| compound | symmetry | system | theory | remark | result |
|---|---|---|---|---|---|
| HfO₂ | P4₂/nmc, No. 137 | Liᵢ | HSE06 | this charge state isn't settled | minimum Li–O interatomic distance in charge state -1 1.79 Å |
| c-In₂O₃ | - | Li_{In}, Wyckoff position 24d, coordinated by 6 O at an average distance of 2.19 Å | r²SCAN | - | minimum Li–O interatomic distance in charge state 0 2.06 Å; displacement of Li from the lattice site in charge state 0 0.18 Å; minimum Li–O interatomic distance in charge state -1 1.97 Å; displacement of Li from the lattice site in charge state -1 0.20 Å; minimum Li–O interatomic distance in charge state -2 2.08 Å; displacement of Li from the lattice site in charge state -2 0.05 Å |
| ZnInGaO₄ | R3m, No. 160 | Li_{Ga} | HSE06 | - | minimum Li–O interatomic distance in charge state -1 1.87 Å; displacement of Li from the lattice site in charge state -1 0.23 Å; minimum Li–O interatomic distance in charge state -2 1.99 Å; displacement of Li from the lattice site in charge state -2 0.01 Å |
| tetragonal ZrO₂ | - | Liᵢ | HSE06 | - | minimum Li–O interatomic distance in charge state +1 1.91 Å; minimum Li–O interatomic distance in charge state 0 1.95 Å |